Within DFT-r2SCAN, Sn3Ge7Si2 in Cm (-2% biaxial strain in the (010) plane) is found to have a near-Fermi-level density of states (DOS, window half-width ≈ 0.4 eV) of 0.078 states/eV per atom, an E(ε) − E(0) of 10.02 meV/atom and a mean biaxial stress (tension positive) of -3.162 GPa.

Within OFR2, Y4IrTe3 in Cmmm (Imma order) (remark: doubtful: a label or description may not fit the structure that was computed) is found to have a near-Fermi-level density of states (DOS, window half-width ≈ 0.4 eV) of 0.646 states/eV per atom.

Within DFT-PBEsol, rhombohedral MgN2V in R-3m, #166 (ferromagnetic (10-11) planes stacked antiferromagnetically) is found to have a near-Fermi-level density of states (DOS, window half-width ≈ 0.4 eV) of 0.488 states/eV per atom, a largest single-site spin moment (m_max) of 0.000 μB and an energy relative to the ferromagnetically initialized configuration of -0.06 meV per V atom.

tetragonal In3Rh in P4_2/mnm, #136 (at a pressure of 8 GPa) was studied in optB86b-vdW, where its near-Fermi-level density of states (DOS, window half-width ≈ 0.4 eV) equals 0.270 states/eV per atom.

Within r2SCAN+rVV10, trigonal Re2S2Se2Te2W in P3m1, #156 is found to have a near-Fermi-level density of states (DOS, window half-width ≈ 0.4 eV) of 0.516 states/eV per atom.

Within N12, Ta4TiSSe9 in R3m is found to have a near-Fermi-level density of states (DOS, window half-width ≈ 0.4 eV) of 0.623 states/eV per atom.

Within rev-vdW-DF2, monoclinic ordered AgAsSe0.5S0.5 in Pc, #7 is found to have a near-Fermi-level density of states (DOS, window half-width ≈ 0.4 eV) of 0.440 states/eV per atom.

monoclinic HgIn4S3 in P2/c, #13 was studied in DFT-r2SCAN, where its near-Fermi-level density of states (DOS, window half-width ≈ 0.4 eV) equals 0.271 states/eV per atom.

ZrRuSi in P21/m was studied in DFT-HSE06, where its near-Fermi-level density of states (DOS, window half-width ≈ 0.4 eV) equals 0.387 states/eV per atom and its total energy with respect to the P-62m structure equals 65.27 meV/atom.

tetragonal InTe2Y in P4/mmm, #123 was studied in DFT-HSE06, where its near-Fermi-level density of states (DOS, window half-width ≈ 0.4 eV) equals 0.189 states/eV per atom.

Within WC, tetragonal FeNb4Ta3 in P4/mmm, #123 (NM calculation) is found to have a near-Fermi-level density of states (DOS, window half-width ≈ 0.4 eV) of 1.082 states/eV per atom.

Within rev-vdW-DF2, trigonal S7SeTaW3 in P3m1, #156 is found to have a near-Fermi-level density of states (DOS, window half-width ≈ 0.4 eV) of 0.200 states/eV per atom.

orthorhombic Cu3MoS4 in Ima2, #46 was studied in DFT-r2SCAN, where its near-Fermi-level density of states (DOS, window half-width ≈ 0.4 eV) equals 0.380 states/eV per atom and its energy difference ΔE with respect to the P-43m ordered configuration equals 128.6 meV/atom.

Zr3PtNiAgAl3 in P-62m was studied in DFT (LDA), where its near-Fermi-level density of states (DOS, window half-width ≈ 0.4 eV) equals 0.572 states/eV per atom.

Within DFT-PBEsol, monoclinic CoPt6Rh2Sc3 in C2/m, #12 (-1.2% biaxial strain parallel to (001)) is found to have a near-Fermi-level density of states (DOS, window half-width ≈ 0.4 eV) of 0.843 states/eV per atom, a spin polarization P close to the Fermi level of -16.89 %, a largest single-site spin moment (m_max) of 1.410 μB, an E(ε) − E(0) of 6.331 meV/atom and a mean biaxial stress (tension positive) of -5.832 GPa.

Within DFT-r2SCAN, HfNbO4 in Pc is found to have a near-Fermi-level density of states (DOS, window half-width ≈ 0.4 eV) of 0.461 states/eV per atom.

monoclinic Ag2Li7Mg5Ni4 in Cm, #8 was studied in DFT-PBEsol, where its near-Fermi-level density of states (DOS, window half-width ≈ 0.4 eV) equals 0.415 states/eV per atom.

Within DFT-PBEsol, orthorhombic Co3Fe3Ni5Pd in Pmm2, #25 (at a pressure of 4 GPa) is found to have a near-Fermi-level density of states (DOS, window half-width ≈ 0.4 eV) of 0.841 states/eV per atom, a spin polarization P close to the Fermi level of -47.56 % and a largest single-site spin moment (m_max) of 2.782 μB.

Within DFT-r2SCAN, monoclinic Au4Ba3CdLi3 in Cm, #8 is found to have a near-Fermi-level density of states (DOS, window half-width ≈ 0.4 eV) of 0.495 states/eV per atom.

monoclinic HfN3V2 in P2_1/m, #11 (fixed HfTi2N3 cell) was studied in rev-vdW-DF2, where its near-Fermi-level density of states (DOS, window half-width ≈ 0.4 eV) equals 0.569 states/eV per atom.

MnIr7 in I4/mmm was studied in DFT-HSE06, where its near-Fermi-level density of states (DOS, window half-width ≈ 0.4 eV) equals 0.639 states/eV per atom and its largest single-site spin moment (m_max) equals 4.097 μB.

Nb2Mo5W5 in P2/c (-0.5% biaxial strain in the (001) plane) was studied in DFT-PBEsol, where its near-Fermi-level density of states (DOS, window half-width ≈ 0.4 eV) equals 0.491 states/eV per atom, its E(ε) − E(0) equals 1.366 meV/atom and its mean biaxial stress (tension positive) equals -2.752 GPa.

Within DFT-PBEsol, tetragonal Cu3NiTi12 in I4/mmm, #139 (-1% [110] uniaxial strain) is found to have a near-Fermi-level density of states (DOS, window half-width ≈ 0.4 eV) of 1.033 states/eV per atom, an E(ε) − E(0) of 0.440 meV/atom and a uniaxial stress (tension positive) of -0.957 GPa.

orthorhombic MoNiPt3Si7 in Pmm2, #25 was studied in vdW-DF2, where its near-Fermi-level density of states (DOS, window half-width ≈ 0.4 eV) equals 0.493 states/eV per atom.

cubic B6Co21Mn2 in Fm-3m, #225 (+1.5% biaxial strain parallel to (001)) was studied in DFT (LDA), where its near-Fermi-level density of states (DOS, window half-width ≈ 0.4 eV) equals 1.337 states/eV per atom, its spin polarization P close to the Fermi level equals -11.29 % and its largest single-site spin moment (m_max) equals 2.038 μB.

Ru3Pd3Al5Sn in Cmm2 was studied in DFT-r2SCAN, where its near-Fermi-level density of states (DOS, window half-width ≈ 0.4 eV) equals 0.227 states/eV per atom.

Within DFT-r2SCAN, Ti4S2Se5Te in P3m1 is found to have a near-Fermi-level density of states (DOS, window half-width ≈ 0.4 eV) of 0.338 states/eV per atom.

orthorhombic AlAu6Ga2Sr3Zn3 in F222, #22 was studied in DFT-PBEsol, where its near-Fermi-level density of states (DOS, window half-width ≈ 0.4 eV) equals 0.456 states/eV per atom.

TiRuAl in Amm2 (+3% uniaxial strain along [001]) was studied in DFT-PBEsol, where its near-Fermi-level density of states (DOS, window half-width ≈ 0.4 eV) equals 0.993 states/eV per atom, its E(ε) − E(0) equals 7.475 meV/atom and its uniaxial stress (tension positive) equals 5.465 GPa.

Within DFT-PBEsol, trigonal Ag2Cu3PdSn6 in P3m1, #156 (+1% [0001] uniaxial strain) is found to have a near-Fermi-level density of states (DOS, window half-width ≈ 0.4 eV) of 0.361 states/eV per atom, an E(ε) − E(0) of 0.624 meV/atom and a uniaxial stress (tension positive) of 1.132 GPa.

orthorhombic CoFeMn in Pnma, #62 (+2% [010] uniaxial strain) was studied in HSE12s, where its near-Fermi-level density of states (DOS, window half-width ≈ 0.4 eV) equals 0.618 states/eV per atom, its E(ε) − E(0) equals 3.319 meV/atom and its uniaxial stress (tension positive) equals 4.970 GPa.

Nb10W in C2/m was studied in vdW-DF3-opt2, where its near-Fermi-level density of states (DOS, window half-width ≈ 0.4 eV) equals 1.325 states/eV per atom.